formula & space group & case & lab value & functional & net magnetic moment [μB/atom] \\
\hline
TaMn$_{2}$S$_{4}$ & C2/m, monoclinic & - & - & PBEsol & 0.69 \\
ReCsCl$_{6}$ & R$\bar{3}$m, rhombohedral & external pressure of 1 GPa & - & LDA & 0.25 \\
HoSCl & Pmmn, orthorhombic & external pressure of 2 GPa & - & LDA & 1.33 \\
IrFe$_{3}$Sc$_{2}$ & R$\bar{3}$m, rhombohedral & ferromagnetic alignment & - & HSE06 & 1.16 \\
post-perovskite Fe$_{2}$O$_{3}$ & Cmcm, orthorhombic & (010) in-plane biaxial strain of -1.2% & unstrained Fe2O3 (γ, spinel, Fd-3m): saturation moment per atom 0.46 μB & PBEsol & 1.19 \\
Cr$_{2}$V$_{5}$Mn & I4/mmm, tetragonal & fixed TiV$_{5}$Cr$_{2}$ cell & - & PBEsol & 0.00 \\
Ag$_{3}$Co$_{4}$ & R$\bar{3}$m, rhombohedral & -0.75% axial strain in the [11$\bar{2}$0] direction & - & PBEsol & 0.96 \\
SnCu$_{2}$O$_{4}$ & C2/m, monoclinic & - & - & PBEsol & 0.29 \\